At the DFT-PBEsol level, a substitutional copper impurity at the nickel site in cubic intermetallic Rh2NiAl (space group Fm-3m, #225) (substituted fraction x = 1/8) shows a substitution energy of -0.2 eV.

At the PET-MAD-S 1.6+D3(BJ) (machine-learned potential) level, Se substituting for S in 1T-TiS2 (space group P-3m1) (1 in 18) shows a substitution energy of 0.5 eV.

At the SCAN+rVV10 level, a substitutional boron impurity at the aluminum site in orthorhombic Ga3AlN2P2 (space group Amm2, #38) (substituted fraction x = 1/4) (remark: doubtful: it includes the strain energy of another functional's geometry) shows a substitution energy of 2.4 eV.

At the BEEF-vdW level, a substitutional copper impurity at the gallium site in 2H-GaP (substituted fraction x = 1/18) (remark: doubtful) shows a substitution energy of 1.9 eV.

According to MACE-MPA-0 (machine-learned potential), a substitutional silver impurity at the lead site in cubic intermetallic SrYPb6 (space group Fm-3m, #225) (substituted fraction x = 1/24) has a substitution energy of 0.3 eV.

According to BEEF-vdW, a substitutional chromium impurity at the cadmium site in tetragonal CdIn2O4 (cadmium indium oxide) (space group I4_1/amd, #141) (substituted fraction x = 1/4) (remark: doubtful: it includes the strain energy of another functional's geometry) has a substitution energy of 0.3 eV.

At the DFT-HSE06 level, a substitutional lanthanum impurity at the strontium site (14-fold site) in hexagonal intermetallic Sr5Bi3 (space group P6_3/mcm, #193) (substituted fraction x = 1/20) (remark: doubtful: a missing or small moment may come from starting with too little spin, or none) shows a substitution energy of 0.2 eV.

At the DFT-r2SCAN level, Ga substituting for Al in MnAlF5 (space group Cmcm) (1 in 6) shows a substitution energy of 4.0 eV.

According to DFT-r2SCAN, a substitutional cobalt impurity at the vanadium site (site 1 of 3) in monoclinic V5S8 (vanadium sulfide) (space group C2/m, #12) (substituted fraction x = 1/10) has a substitution energy of 1.8 eV.

At the PET-OMat-S (machine-learned potential) level, a substitutional beryllium impurity at the cobalt site in B2 CoGa (space group Pm-3m, #221) (substituted fraction x = 1/16) shows a substitution energy of 1.2 eV.

At the DFT-HSE06 level, a substitutional gallium impurity at the silicon site (6-fold site) in monoclinic HfGe2Si3N8 (space group C2/m, #12) (substituted fraction x = 1/6) (remark: doubtful: it includes the strain energy of another functional's geometry) shows a substitution energy of 3.2 eV.

At the DFT-PBEsol level, a substitutional bismuth impurity at the sulfur site (site 3 of 4) in monoclinic RbNbS3 (rubidium niobium sulfide) (space group Cm, #8) (substituted fraction x = 1/18) shows a substitution energy of 1.8 eV.

At the optB88-vdW level, a substitutional cerium impurity at the hafnium site in monoclinic HfS3 (hafnium sulfide) (space group P2_1/m, #11) (substituted fraction x = 1/12) (remark: doubtful: it includes the strain energy of another functional's geometry) shows a substitution energy of -0.3 eV.

According to vdW-DF-cx, a substitutional yttrium impurity at the calcium site in orthorhombic intermetallic Sr2CaAu (space group Cmcm, #63) (substituted fraction x = 1/6) has a substitution energy of 0.4 eV.

At the DFT (LDA) level, a substitutional platinum impurity at the gold site in hexagonal intermetallic BaAuCu (space group P-6m2, #187) (substituted fraction x = 1/8) (remark: doubtful: it includes the strain energy of another functional's geometry) shows a substitution energy of -0.2 eV.

At the DFT-r2SCAN level, a substitutional vanadium impurity at the titanium site in orthorhombic Sr3Ti2RuO9 (strontium titanium ruthenium oxide) (space group Cmmm, #65) (substituted fraction x = 1/4) (remark: doubtful) shows a substitution energy of 1.9 eV.